H-transfer step from adsorbed AlH3Cl to the Ir(111) surface, AlH3Cl* → AlH2Cl* + H* | rev-vdW-DF2 (remark: this method puts whole depositions too far uphill; a bond is so stretched that an adsorbate may be little more than its pieces) | reaction energy (each species adsorbed separately) 0.02 eV
Ta,N-codoped polar orthorhombic ZrO2 (Pca2₁) with Ta on 3.12% of cation sites and N on 1.56% of anion sites, cell relaxed to zero stress, single Zr31TaO63N SQS, lowest-energy polarization inversion path found with no imposed uniformity, 32 f.u. | r2SCAN+rVV10 (remark: not checked against measurements; its saddle is one of uniform reversal) | switching barrier 41.3 meV per formula unit
tetragonal (P42/nmc) HfO2, clamped to the polar phase's (001) plane at -3% biaxial strain, in its own lowest orientation | DFT-r2SCAN (remark: the same calculation in r2SCAN+rVV10 missed its lab check) | energy relative to the polar Pca21 film 47.5 meV per formula unit
step c-[CH2CH2CH2CH2CH2CH](ad) → c-[CH2CH2CH2CH2CHCH](ad) + H(ad) on the Si-terminated (112) facet of tetragonal-phase WSi2 | rev-vdW-DF2 | C-H distance in the transition state (breaking bond) 2.02 Å | magnitude of the transition state's imaginary frequency (rigid slab) 56 cm-1 | net Bader charge on the adsorbate in the transition state -0.54 e | zero-point correction to the forward barrier -0.18 eV